Calculated properties

Calculations on the (001) surface of RbRh2BiSb (I4mm) (another cut) with DFT (PBE) yield a surface energy of 0.26 J/m2.

Calculations on the (0001) facet of Pa₃O₄N₂Cl (#166) (another cut) with DFT (PBE) (remark: may be polar) yield a surface energy of 0.86 J/m2.

Calculations on the (100) surface of MgH2F4 (P21/c) with r2SCAN+rVV10 yield a surface energy of 0.13 J/m2.

Calculations on the (0 0 1) facet of LaZrNb₈ (#129) with DFT (PBE) yield a surface energy of 0.65 J/m2.

With DFT (PBE), we obtain for the (0 0 1) facet of Ba₃Rh₄Pb₄ (#139) a surface energy of 0.17 J/m2.

With r2SCAN meta-GGA, we obtain for the (101̄4) facet of Nd₂BeTiO₆ (#148) a surface energy of 1.11 J/m2.

Calculations on the (301) surface of PbS2 (I4/mcm) with r2SCAN+rVV10 yield a surface energy of 0.52 J/m2.

With r2SCAN+rVV10, we obtain for the (0001) facet of sodium hexachlorotitanate (Na₂TiCl₆) (#162) a surface energy of 0.08 J/m2.

Calculations on the (1 0 3) facet of ThCr2Si2-type BaPd₂As₂ with r2SCAN meta-GGA yield a surface energy of 0.50 J/m2.

With r2SCAN meta-GGA, we obtain for the (2 1 0) facet of Th₃Ge₂ (#127) a surface energy of 1.42 J/m2.

Calculations on the (0001) facet of ordered Hg₀.₄Cd₀.₆Cl₂ (#166) with r2SCAN+rVV10 yield a surface energy of 0.10 J/m2.

Calculations on the (1 0 1̄) facet of RbIn₃Br₄ (#2) with r2SCAN+rVV10 (remark: perhaps lowered by a distortion) yield a surface energy of 0.18 J/m2.